formula  case  method  remark  result
β-silicon nitride  vacancy on the nitrogen sublattice (V_N), charge +2, spin 1/2, on the N site with 3 Si at a mean 1.73 Å, about Cs symmetry, nucleus: N with 3 Si at 1.68 to 1.76 Å, 1.68 Å from the atom with the most spin, mean of 2 alike  DD-PBE0 on HSE06 geometries  this charge is never the stable one  a_iso(¹⁴N) 12.8 MHz; ¹⁴N anisotropic hyperfine constant b (A∥ = a + 2b) 2.21 MHz; quadrupolar coupling constant CQ for nitrogen-14 -1.96 MHz; ∫(ρ↑ − ρ↓) dV over the atom's Voronoi cell 0.044 electrons
In-Ga-Zn oxide (amorphous, 3:2:1 metal atomic ratio)  O vacancy holding one H (charge 0; as H on metal; the missing O was bonded to 2 In, 1 Ga and 1 Zn; nearest metals Ga at 1.9 Å, In at 2.4 Å, Zn at 2.5 Å, In at 2.6 Å and In at 3.6 Å)  DFT-r2SCAN  not checked against measurements; a learned potential made the glass; it may ionize in a larger cell; this form is never the stable one in HSE06  standard deviation σ of the entire In, Ga and H hyperfine pattern in ESR 525.6 mT; root-mean-square width of the entire electron spin resonance spectrum arising from indium, gallium and hydrogen hyperfine interactions (neglecting the nucleus that broadens it most) 12.2 mT; spin participation number divided by the number of atoms in the cell (N ≈ 170) 0.030